Compound	System	Functional	Remark	Result
HfO₂:(Al,Mo) in the polar Pca2₁ phase, on 12.5% and 6.25% of cation sites respectively	unstressed, one Hf₂₆Al₄Mo₂O₆₄ SQS, uniform polarization inversion, SA-type oxygen displacement across the cation planes, Pbcm structure on the path	r2SCAN+rVV10	-	volume per cation site at the transition state 31.56 Å³; calculated band-gap energy (at the transition state) 1.35 eV
Ba-doped polar orthorhombic Hf₀.₅Zr₀.₅O₂ (Pca2₁) with Ba on 3.12% of cation sites and charge-compensating vacancies on 1.56% of O sites	(001) thin film, in-plane biaxial strain +1%, one Zr₁₆Hf₁₅BaO₆₃ quasirandom supercell, homogeneous ferroelectric switching along the polar/spacer layer-exchange path	r2SCAN+rVV10	-	volume per cation site at the transition state 34.72 Å³; calculated band-gap energy (at the transition state) 4.09 eV
Hf₀.₅Zr₀.₅O₂ in the tetragonal P42/nmc phase with 6.25% aluminum and 6.25% tantalum substitution on the cation sublattice	in-plane lattice fixed to the polar phase's (001) plane at 0% biaxial strain, most stable orientation of this phase, one Hf₁₄Zr₁₄Al₂Ta₂O₆₄ special quasirandom structure	r2SCAN+rVV10	the tetragonal cell is distorted, and is tetragonal only on average	average volume per cation 33.12 Å³; mean biaxial stress (tension positive) -1.6 GPa
wurtzite-type Al₀.₆₇Sc₀.₃₃N doped with titanium on 8.33% of the cation sites and carbon on 8.33% of the anion sites	no applied stress, one quasirandom Al₂₈Sc₁₆Ti₄C₄N₄₄ supercell, single-domain homogeneous reversal by way of the h-BN-type structure	r2SCAN+rVV10	-	volume per cation site at the transition state 22.44 Å³; transition-state c/a ratio 1.286; calculated band-gap energy (at the transition state) 1.21 eV
(Mg, Sn)-codoped w-GaN with Mg on 25% and Sn on 25% of cation sites	no applied stress, one quasirandom Ga₂₄Mg₁₂Sn₁₂N₄₈ supercell, single-domain homogeneous reversal by way of the h-BN-type structure	r2SCAN+rVV10	-	volume per cation site at the transition state 24.12 Å³; transition-state c/a ratio 1.329; calculated band-gap energy (at the transition state) 0.65 eV
orthorhombic Pca2₁ ZrO₂	(011) film, -2% biaxial strain, lowest-barrier unconstrained switching path found, 32 f.u.	r2SCAN+rVV10	-	volume per cation site at the transition state 33.26 Å³; calculated band-gap energy (at the transition state) 4.49 eV
antipolar Pbca-Hf₀.₇₅Zr₀.₂₅O₂ with 12.5% of the host cations replaced by lanthanum and 3.12% of the oxygen sites left vacant to compensate	zero pressure, one Hf₂₁Zr₇La₄O₆₂ SQS	r2SCAN+rVV10	-	average volume per cation 34.48 Å³
polar orthorhombic (Pca21) ZrO2 with uncompensated vacancies on 1.56% of the O sites	(111) film at 0% biaxial strain, Zr32O63 cell, lowest unconstrained path found for polarization reversal in 32 formula units	r2SCAN+rVV10	-	volume per cation site at the transition state 33.93 Å³; calculated band-gap energy (at the transition state) 1.53 eV
orthorhombic HfO₂ (Pbcn, nonpolar) doped with 3.12 cation% La and 1.56 anion% H	zero pressure, one Hf₃₁LaO₆₃H SQS	r2SCAN+rVV10	-	average volume per cation 36.63 Å³
Al-doped polar orthorhombic Hf₀.₂₅Zr₀.₇₅O₂ (Pca2₁) with Al on 6.25% of cation sites and charge-compensating vacancies on 1.56% of O sites	unstressed, one Zr₂₃Hf₇Al₂O₆₃ SQS, uniform polarization inversion, polar → tetragonal → reversed polar	r2SCAN+rVV10	-	volume per cation site at the transition state 33.61 Å³; calculated band-gap energy (at the transition state) 4.03 eV
(Ca, Si)-codoped w-GaN with Ca on 8.33% and Si on 8.33% of cation sites	ε = -2% (biaxial), (0001) film, Ga₄₀Ca₄Si₄N₄₈ SQS supercell, collective wurtzite-to-wurtzite inversion via the layered-hexagonal geometry	r2SCAN+rVV10	-	volume per cation site at the transition state 23.48 Å³; transition-state c/a ratio 1.756; calculated band-gap energy (at the transition state) 1.52 eV
Mg-doped polar orthorhombic Hf₀.₅Zr₀.₅O₂ (Pca2₁) with Mg on 6.25% of cation sites and charge-compensating vacancies on 3.12% of O sites	film orientation (111), -2% biaxial strain, single quasi-random Hf₁₅Zr₁₅Mg₂O₆₂ supercell, lowest unconstrained path located for switching 32 formula units	r2SCAN+rVV10	-	volume per cation site at the transition state 32.95 Å³; calculated band-gap energy (at the transition state) 4.37 eV